Simulation summary

With SevenNet-0 (machine-learned potential), we obtain for RuAu3 [P-6m2] a G_H of 29.31 GPa, an E_Hill of 80.85 GPa, an elastic stiffness c11 of 207.0 GPa, an elastic stiffness c12 of 124.2 GPa, an elastic stiffness c13 of 79.07 GPa and an elastic stiffness c33 of 110.3 GPa.
Calculations on monoclinic ordered Ba2.5Sr0.5OSe2 [C2/m, no. 12] with SevenNet-l3i5 (machine-learned potential) yield a G_H of 17.18 GPa, an E_Hill of 44.27 GPa, a ν (Hill average) of 0.288, a longitudinal sound speed in the polycrystalline material of 3.442 km s⁻¹, an aggregate shear-wave velocity V_S of 1.878 km s⁻¹ and a θ_D from elastic constants of 196.7 K.
Calculations on GeSi3O8 [P2/m] with PET-OMAD-S (machine-learned potential) yield a G_H of 187.4 GPa, an E_Hill of 456.0 GPa, a ν (Hill average) of 0.216, a longitudinal sound speed in the polycrystalline material of 10.40 km s⁻¹, an aggregate shear-wave velocity V_S of 6.258 km s⁻¹ and a θ_D from elastic constants of 1020 K.
Calculations on Co5Si [Cmmm] with PET-OMat-S (machine-learned potential) yield a G_H of 88.60 GPa, an E_Hill of 227.0 GPa, a ν (Hill average) of 0.281, a longitudinal sound speed in the polycrystalline material of 5.904 km s⁻¹, an aggregate shear-wave velocity V_S of 3.257 km s⁻¹ and a θ_D from elastic constants of 490.4 K.
With PET-OMat-S (machine-learned potential), we obtain for Ga2AlSbAs2 [Cm] a G_H of 35.12 GPa, an E_Hill of 87.04 GPa, a ν (Hill average) of 0.239, an estimated Vickers hardness (empirical correlation) of 5.303 GPa, a longitudinal sound speed in the polycrystalline material of 4.660 km s⁻¹ and an aggregate shear-wave velocity V_S of 2.728 km s⁻¹.
With PET-OMat-S (machine-learned potential), we obtain for InAlS2 [Pnma] a G_H of 10.81 GPa, an E_Hill of 26.24 GPa, a ν (Hill average) of 0.213, a longitudinal sound speed in the polycrystalline material of 2.961 km s⁻¹, an aggregate shear-wave velocity V_S of 1.788 km s⁻¹ and a θ_D from elastic constants of 200.5 K.
Calculations on rhombohedral S12Sc6Te [R-3, no. 148] with SevenNet-0 (machine-learned potential) yield a G_H of 22.81 GPa, an E_Hill of 61.81 GPa, an elastic stiffness c11 of 105.0 GPa, an elastic stiffness c12 of 62.74 GPa, an elastic stiffness c13 of 54.12 GPa and an elastic stiffness c33 of 89.64 GPa.
With rev-vdW-DF2, we obtain for tetragonal AgC2Cs [P4/mmm, no. 123] a G_H of 11.61 GPa, an E_Hill of 30.25 GPa, an elastic stiffness c11 of 23.09 GPa, an elastic stiffness c12 of 13.89 GPa and an elastic stiffness c13 of 0.73 GPa.
With MACE-MPA-0 (machine-learned potential), we obtain for orthorhombic Co2Mg2O5Zn [Imm2, no. 44] a G_H of 45.51 GPa, an E_Hill of 121.5 GPa, a ν (Hill average) of 0.335, a longitudinal sound speed in the polycrystalline material of 6.607 km s⁻¹, an aggregate shear-wave velocity V_S of 3.295 km s⁻¹ and a θ_D from elastic constants of 476.1 K.
With SevenNet-0 (machine-learned potential), we obtain for orthorhombic ordered Sr0.5Ca0.5Al2PtPb [Amm2, no. 38] (remark: doubtful: it relaxed to a cell whose proportions differ from the given one's by over 8%) a G_H of 13.20 GPa, an E_Hill of 35.97 GPa, a highest Gamma-point phonon wavenumber of the calculated cell of 337.3 cm⁻¹, an enthalpy of mixing ΔH_mix from the I4mm end members SrAl2PtPb and CaAl2PtPb of 4.840 meV/atom, a ν (Hill average) of 0.362 and a longitudinal sound speed in the polycrystalline material of 2.869 km s⁻¹.
Calculations on triclinic AlBaGaSe6Si [P1, no. 1] with DFT (PBEsol) yield a G_H of 15.25 GPa, an E_Hill of 39.24 GPa, a highest Gamma-point phonon wavenumber of the calculated cell of 429.6 cm⁻¹, an enthalpy of mixing ΔH_mix from the P1 end members BaGa2SiSe6 and BaAl2SiSe6 of 1.227 meV/atom, a ν (Hill average) of 0.286 and a longitudinal sound speed in the polycrystalline material of 3.277 km s⁻¹.
Calculations on NbWAu8 [Cmmm] with PET-MAD-S 1.6 (machine-learned potential) yield a G_H of 35.01 GPa, an E_Hill of 96.51 GPa, a ν (Hill average) of 0.378, a longitudinal sound speed in the polycrystalline material of 3.185 km s⁻¹, an aggregate shear-wave velocity V_S of 1.410 km s⁻¹ and a θ_D from elastic constants of 182.6 K.